When P_As at the ESF on the (111) plane in GaAs (No. 216) (charge 0, relative to its site in the bulk) is calculated with r2SCAN (VASP) (remark: not checked against measurements), the site energy ΔE in a cubic stacking environment, 1.2 Å from the centre of the planar defect towards the cation-terminated face is -0.001 eV, the site energy E<sub>site</sub> in hexagonal (ABA) stacking at a distance of 2.0 Å from the central plane of the fault in the anion-face direction is 0.008 eV, the site energy at 4.5 Å from the fault center toward the cation face (hexagonal stacking) is 0.008 eV, the segregation energy E<sub>seg</sub> (negative if favorable) in locally cubic stacking, 5.3 Å from the fault center on the anion-face side is 0.000 eV and the segregation energy E<sub>seg</sub> (negative if favorable) in locally cubic stacking, 8.6 Å from the fault center on the anion-face side is 0.000 eV.

When the gas-phase reaction IrCl → Ir + Cl is calculated with a collision-limit estimate on CCSD(T)//PBE0-D3(BJ) (remark: not checked against measurements; spin-orbit coupling is treated only roughly), the log10 of the upper limit to the high-pressure-limit rate constant (s⁻¹) at 200 °C is -19.5, the log10 of the upper limit to the high-pressure-limit rate constant (s⁻¹) at 300 °C is -13.5 and the log10 of the upper limit to the high-pressure-limit rate constant (s⁻¹) at 400 °C is -9.2.